Simulation summary

amorphous Si3N4 with 4.3 NH2 and 4.3 NH per nm², reaction N-H* + Ru(EtCp)2 → N-Ru(EtCp)* + EtCpH (Ru(EtCp)2 = bis(ethylcyclopentadienyl)ruthenium) at a full inhibitor layer of trichloro(propyl)silane (bound by Si(nPr)Cl3 + H* → SiC3H7Cl2* + HCl; 2.6 per nm²), less one molecule per cell,, 1.16 nm² cell
functional: r2SCAN+rVV10
remark: one patch of a glass that a learned potential made; the slab has a lower form
partial charge of the reacting N atom at the transition state from Bader analysis: -1.60 e
partial charge of the reacting H atom at the transition state from Bader analysis: 0.32 e
partial charge of the reacting Ru atom at the transition state from Bader analysis: 0.76 e
partial charge of the reacting C atom at the transition state from Bader analysis: -0.19 e